Computed values

GaAl2BP4 [Cm]; MACE-MPA-0 (machine-learned potential); E_f: -0.21 eV per atom
ordered In0.5Ga0.5N [#31], under biaxial strain of +1% in the (001) plane; PBE; maximum distance from Ga to its first-shell neighbors: 2.038 angstrom; strain along the (001) plane normal: -0.626 %